Computed values

tetragonal Cs2MoBr5I (No. 107), -0.75% biaxial strain in the (001) plane
functional: MACE-MPA-0 (machine-learned potential)
E_strain: 0.224 meV per atom
mean in-plane stress (negative in compression): -0.128 GPa

rhombohedral Na3Ag3As2 (No. 166), +3.6% uniaxial strain along [1-100], other dimensions held
functional: r²SCAN
E_strain: 5.051 meV per atom
uniaxial normal stress (compression negative): 1.951 GPa

rhombohedral In2Ga5P6Sb (No. 160), +2.25% biaxial strain in the (0001) plane
functional: r²SCAN
E_strain: 11.05 meV per atom
mean in-plane stress (negative in compression): 3.406 GPa

trigonal Ga4Al2As3Bi3 (No. 156), +3.6% shear strain between [11-20] and [0001]
functional: optPBE-vdW
E_strain: 2.628 meV per atom
shearing stress: 0.796 GPa